Calculated properties

| crystal | space group | system | method | ΔEf [eV/atom] | experiment |
|---|---|---|---|---|---|
| orthorhombic Er2BaSe4 | Pnma | - | r2SCAN+rVV10 | -2.32 | - |
| hexagonal SnPdSc | P-62c | - | r2SCAN+rVV10 | -0.91 | - |
| cubic AgMg | Pm-3m | - | LDA | -0.27 | formation enthalpy = -37 kJ/mol |
| monoclinic W2AuBiO8 | C2/m | - | r2SCAN+rVV10 | -1.82 | - |
| monoclinic Ga2Cu2Ba | C2/c | - | r²SCAN | -0.31 | - |
| MnCo | R-3m | no spin | r²SCAN | 0.49 | - |
| orthorhombic TaCuRb2Se4 | Fddd | - | r²SCAN | -1.14 | - |
| rhombohedral AlSiTe | R-3m | - | HSE06 | -0.33 | - |
| trigonal Ta16SnBa7O48 | P-31m | - | r2SCANh | -3.20 | - |
| orthorhombic ErSiH | Cmcm | - | r²SCAN | -0.77 | - |
| rhombohedral GaPt3Mg2 | R-3m | - | r²SCAN | -0.81 | - |
| monoclinic Mo15WCa8O32 | C2 | - | r2SCAN+U | -2.34 | - |